Computed values

| Crystal | System | Theory | Remark | Mean bond length of peroxide O bound to 3 cations (at the face with the higher vacuum level) [Å] | Mean Bader charge of peroxide O bound to 3 cations (at the face with the higher vacuum level) [e] |
|---|---|---|---|---|---|
| M-phase (P21/c) Hf0.5Zr0.5O2 (011) film with 8 layers of metal ions and vacuum on both sides | alternating Hf/Zr planes, 1 extra O in peroxide form per face per 38 Å² cell | r²SCAN+rVV10 | not checked against measurements | 2.31 | -0.76 |